At the r2SCAN+rVV10 level, an α-In2Se3-type monolayer of GaInSSe2 (Se-Ga-S-In-Se from the bottom) (the polar form is the one with its fourfold metal below, in the reversed form with its fourfold metal above, on the polar form's lattice) (remark: not checked against measurements) shows a Ga-Se bond length (6-coordinated Ga) of 2.53 Å, a Ga-S bond length (6-coordinated Ga) of 2.69 Å, an In-S bond length (4-coordinated In) of 2.39 Å and an In-Se bond length (4-coordinated In) of 2.60 Å.